DFT results

PBEsol gives Cd1 Hg1 Mg1 S4 Zn1 (C2) a mean electron mass of 0.15 m_e.